Computed values

rev-vdW-DF2 run on surface reaction CH3OH_ads → CH3O_ads + H_ads on single-crystal Mo(321) finished: d(O–H) at the transition state for the bond being cleaved = 1.30 Å, modulus of the imaginary harmonic frequency of the transition structure on a rigid slab = 1385 cm^-1, net QTAIM charge on the adsorbate in the transition state = -0.43 e, ZPE correction to Ea,fwd = -0.20 eV